Formula	Case	Method	Remark	Result
Gd-substituted Pbca Hf₀.₅Zr₀.₅O₂ (antipolar orthorhombic), Gd/(all cations) = 12.5%, compensating O vacancy site fraction = 3.12%	zero stress, one Hf₁₄Zr₁₄Gd₄O₆₂ special quasirandom structure (SQS)	r²SCAN	not checked against measurements; 4f levels left out	calculated energy band gap (counting any defect levels) 4.21 eV
In-substituted wurtzite GaN (50% cation-site substitution)	no applied stress, one quasirandom Ga₂₄In₂₄N₄₈ supercell, single-domain homogeneous reversal by way of the h-BN-type structure	HSE06 on r²SCAN+rVV10 geometries	-	calculated energy band gap (at the transition state) 1.62 eV